{"formula": "CaN2I2", "sg": "C2/m, #12", "xc": "r2SCAN+rVV10", "effective electron mass along a* [m₀]": 0.54, "effective electron mass in the b direction [m₀]": 0.77, "electron effective mass along [001] [m₀]": 5.1}